Calculated properties

crystal	case	theory	remark	core-level O 1s binding-energy shift (relative to its element's mean in the defect-free film) [eV]
amorphous indium gallium zinc oxide with an atomic ratio of In:Ga:Zn = 2:2:1	O atom (of a hydroxyl; neighbours Ga at 1.86 Å (which has 4 O), In at 2.09 Å (6 O); H at 1.034 Å; 1.03 Å from the defect) at interstitial H (charge +1; as a hydroxyl; nearest metals Ga at 2.5 Å, Ga at 2.5 Å, In at 2.6 Å, Ga at 2.7 Å and In at 3.1 Å)	LAK ΔSCF on r2SCAN geometries	a learned potential made the glass; without the cell's charged background, about 0.2 eV higher per unit of positive charge	1.13